Calculated properties

AlAs₄Ga₅Sb₂ (Pmm2) / r2SCAN meta-GGA / volume per atom 24.7 Å³/atom
CrNi3 (Pm-3m), on the lattice of CrIr3 / HSEsol (remark: doubtful: the cells may be in different spin or electronic states, so their differences needn't come from the stated change; without LO-TO splitting) / highest phonon wavenumber at q = 0 (without LO–TO splitting) 228 cm-1
AgBa₂CuSb₂ (P-6m2) / TASK / reciprocal of the direction-averaged inverse hole effective mass 0.125 mₑ
Na₃S₂SbSe₂ (Fmm2) / HSE06 hybrid DFT / crystallographic density Dx 3.370 g/cm³ / average nearest-neighbor distance 2.585 Å / lattice parameter a 9.860 Å / b-axis length 10.83 Å / cell length c 7.619 Å / average of the 4 shortest interatomic distances from the Sb site 2.408 Å